{"compound": "Ga₂CrSb₂", "space_group": "Ibam, orthorhombic", "method": "r2SCAN meta-GGA", "magnetic moment [μ_B/atom]": 0.41}
{"compound": "ordered Ba₁.₅Sr₁.₅Mg (100)", "space_group": "Immm, orthorhombic", "system": "film thickness 8.9 Å", "method": "r2SCAN+SOC", "DOS within ~0.2 eV of EF [states/eV per atom]": 1.231}
{"compound": "Ti6AuAs2", "space_group": "P31m", "method": "HSE12s+SOC", "DOS within ~0.4 eV of EF [states/eV per atom]": 0.538}
{"compound": "Co₄Ti₃Mg", "space_group": "R3̄m, rhombohedral", "method": "r2SCAN meta-GGA", "remark": "doubtful", "DOS within ~0.4 eV of EF [states/eV per atom]": 0.379, "spin polarisation near the Fermi level [%]": 66.47, "maximum local spin moment [Bohr magnetons]": 1.179}
{"compound": "Sc2Te3", "space_group": "P21/m", "method": "HSE06 hybrid DFT", "minimum interatomic distance [Å]": 2.827}
{"compound": "InLaF₆", "space_group": "Fm3̄m, cubic", "system": "chlorine substitutional on fluorine (Cl(F)), substituted fraction x = 1/24", "method": "SG4", "calculated width of the largest electronic gap close to EF [eV]": 5.070, "calculated HOMO-LUMO energy gap ΔEHL [eV]": 5.070}
{"compound": "Li₃SbO₄ (110)", "space_group": "P2/c, monoclinic", "system": "film thickness 7.6 Å", "method": "rSCAN", "ionization potential (IP) [eV]": 4.90}
{"compound": "IrRhCoCu", "space_group": "P3m1", "method": "r2SCAN meta-GGA", "DOS within ~0.4 eV of EF [states/eV per atom]": 0.731, "spin polarisation near the Fermi level [%]": -11.75, "maximum local spin moment [Bohr magnetons]": 2.116}
{"compound": "Ba3Y4O9", "space_group": "R3", "system": "Au substituting for Y (site 4 of 4), 6.25% Au", "method": "DFT (PBEsol)", "cell spin magnetic moment [Bohr magnetons]": 2, "maximum local spin moment [Bohr magnetons]": 0.822}
{"compound": "PbBa₄At₄", "system": "(001) film, slab thickness of about 11 Å, surface indexed in the ordered cell", "method": "DFT (PBEsol)", "E_vac − E_CBM [eV]": 2.91}
{"compound": "Ti₂Se₃ (010)", "space_group": "P2₁/m, monoclinic", "system": "film thickness 3.5 Å", "method": "DFT (PBEsol)", "work function [eV]": 4.81}
{"compound": "Ce₂MgSi₂", "space_group": "P4/mbm, tetragonal", "system": "neutral cerium vacancy defect (v(Ce)), 30-site supercell", "method": "DFT (PBEsol)", "DOS within ~0.4 eV of EF [states/eV per atom]": 3.317, "cell spin magnetic moment [Bohr magnetons]": 4.801, "maximum local spin moment [Bohr magnetons]": 0.430}